Simulation summary

Task: estimate the LAK on r²SCAN geometries result for an O atom (bonded to 1 Ga and 2 Zn at 1.84 to 1.97 Å) in a-InGaZnO4 (low density, 5.53 g/cc) (non-defective cell, melt-quench realization 8) (remark: such values missed their lab check; a learned potential made the glass).
Answer: ¹⁷O quadrupolar coupling constant C_Q 5.18 MHz